Simulation summary

One impact of a neutral 6.8 eV Xe atom on pristine platinum (111) surface (incident angle 30° (0° = normal), undeflected path 1.34 Å from one Pt and 1.09 Å from a second, both in the topmost layer, sample at 0 K, frame with the highest force on the projectile) was studied in RPBE on r²SCAN geometries (remark: not checked against measurements; one trajectory, not a mean), where its potential energy (relative to the slab at rest and the projectile far away) equals 3.94 eV.

One impact of a neutral 15 eV Ar atom on bromine-terminated silicon (100) in the 2×1 reconstruction (one Br at each end of every dimer) (incident along the normal, aimed at a point 0.1 Å from the middle of the widest gap between the top atoms, on a line that passes 1.90 Å from Si 1.2 Å below the top and 0.15 Å from Si 2.5 Å below the top, slab at 0 K, at the moment of the greatest force on the projectile) was studied in RPBE on r²SCAN geometries (remark: not checked against measurements; one trajectory, not a mean), where its potential energy (relative to the slab at rest and the projectile far away) equals 9.61 eV.

Within RPBE on r²SCAN geometries, one impact of a neutral 15 eV He atom on pristine tungsten (100) surface (incident along the normal, on a line that passes 0.70 Å from W at the top and 1.64 Å from W 1.5 Å below the top, slab at 0 K, at the moment of the greatest force on the projectile) (remark: not checked against measurements; one trajectory, not a mean) is found to have a potential energy (relative to the slab at rest and the projectile far away) of 10.33 eV.